DFT results

With r2SCAN meta-GGA, we obtain for orthorhombic FeMoWB2 (Imm2, orthorhombic) a volume of 10.3 Å³ per atom.
Calculations on monoclinic CuNBr (P2_1/c, monoclinic) with r2SCAN+rVV10 shifted to the HSE06 gap yield a refractive index at 589 nm (at 25° from a) of 1.95, a refractive index at 589 nm (along b) of 1.97 and a refractive index at 589 nm (at 25° from c) of 1.99.
Calculations on Y2MgIn (P4/mmm) with r2SCAN meta-GGA yield a colour CIELAB (L*) of 79, a colour CIELAB (a*) of 0.00, a colour CIELAB (b*) of 3 and a colour CIELAB (C*) of 3.
With r2SCAN meta-GGA, we obtain for monoclinic HgLaGe (C2/m, monoclinic) an electrons per atom (filled shells, La 5d) of 2.3, a band centre from the Fermi level (filled shells, La 5d) of -2.26 eV, an electrons per atom (filled shells, La 4f) of 0.2, a band centre from the Fermi level (filled shells, La 4f) of -1.89 eV, an electrons per atom (filled shells, Hg 5d) of 9.9 and a band centre from the Fermi level (filled shells, Hg 5d) of -7.59 eV.
With r2SCAN meta-GGA, we obtain for V12Pt3Al (Pmmm) a states at the Fermi level per eV per atom of its element (V 3d) of 1.08, a states at the Fermi level per eV per atom of its element (Pt 5d) of 0.30 and a states at the Fermi level per eV per atom of its element (Al 3p) of 0.14.
With r2SCAN+rVV10, we obtain for triclinic C12H14N6Ni (P-1, triclinic) an electrons per atom (filled shells, H 1s) of 0.6 and a band centre from the valence band top (filled shells, H 1s) of -6.62 eV.
With HSE06 hybrid DFT, we obtain for Rb3CuBr5 (Ibam) a theoretical least direct gap of 1.64 eV.
With r2SCAN meta-GGA, we obtain for SrRh2B2N (I4/mmm) an elastic constant (C11) of 238 GPa, an elastic constant (C12) of 182 GPa, an elastic constant (C13) of 125 GPa, an elastic constant (C33) of 339 GPa, an elastic constant (C44) of 77.2 GPa and an elastic constant (C66) of 141 GPa.